{"formula": "CrZrSbO6", "sg": "No. 102", "case": "calculated at 600 K", "xc": "r2SCAN+U", "lattice thermal conductivity along the a axis [W/(m K)]": 7.5, "κL along b [W/(m K)]": 7.5, "c-axis phonon thermal conductivity kph [W/(m K)]": 8.1}
{"formula": "La2MnZnAs2O2", "sg": "No. 115", "case": "calculated at 300 K", "xc": "r2SCAN meta-GGA", "phononic part of the thermal conductivity [W/(m K)]": 7.7, "lattice thermal conductivity without isotope scattering [W/(m K)]": 7.7, "lattice thermal conductivity at a grain size of 100 nm [W/(m K)]": 4.9, "lattice thermal diffusivity [mm²/s]": 3.9, "constant-volume heat capacity [MJ/(m³ K)]": 1.97, "heat-capacity-weighted anharmonic linewidth-to-frequency ratio in percent": 1.4}
{"formula": "orthorhombic Ca3AsN", "case": "calculated at 600 K", "xc": "r2SCAN meta-GGA", "lattice thermal conductivity along the a axis [W/(m K)]": 1.4, "κL along b [W/(m K)]": 1.4, "c-axis phonon thermal conductivity kph [W/(m K)]": 1.4}
{"formula": "BaSr4Au2O8", "sg": "No. 139", "case": "calculated at 600 K", "xc": "r2SCAN meta-GGA", "phononic part of the thermal conductivity [W/(m K)]": 2.2, "lattice thermal conductivity without isotope scattering [W/(m K)]": 2.2, "lattice thermal conductivity at a grain size of 100 nm [W/(m K)]": 1.9, "lattice thermal diffusivity [mm²/s]": 0.85, "constant-volume heat capacity [MJ/(m³ K)]": 2.54, "heat-capacity-weighted anharmonic linewidth-to-frequency ratio in percent": 6.2}